A (001)-oriented surface of MoGdO4Cl (#12) (top layer O, then Mo, from the bulk band edges) was studied in r2SCAN, where its E_vac − E_VBM equals 8.2 eV.
A (10-10)-oriented surface of IrBaSbO6 (#149) (top layer Sb, then 2 O, from the bulk band edges) was studied in HSE06, where its E_vac − E_VBM equals 6.1 eV.
Within r2SCAN, the (010) surface of Ag2PdIrF8 (P-1) (ending in Ag over F, from the bulk band edges) is found to have an E_vac − E_VBM of 6.5 eV.
A (110)-oriented surface of ordered BaHf0.125Ti0.875O3 (#107) (top layer half a plane of O, then Ba4HfTi3O4, from the bulk band edges) was studied in HSE06, where its E_vac − E_VBM equals 7.0 eV.
A (010)-oriented surface of Au2Sb3Xe2F19 (#2) (top layer half a plane of F, then Xe, from the bulk band edges) was studied in r²SCAN+rVV10, where its E_vac − E_VBM equals 8.0 eV.
A (110)-oriented surface of Mn2ZnF6 (#136) (top layer 3 F, then Zn2Mn4F6, from the bulk band edges) was studied in r²SCAN+U, where its E_vac − E_VBM equals 7.1 eV.
Within r2SCAN, a (110)-oriented surface of AlSrB3O7 (#67) (top layer half a plane of BO, then O, from the bulk band edges) is found to have an E_vac − E_VBM of 7.9 eV.
A (001)-oriented surface of NbAlSr4O8 (#14) (top layer AlO, then O, from the bulk band edges) was studied in r2SCAN, where its E_vac − E_VBM equals 4.9 eV.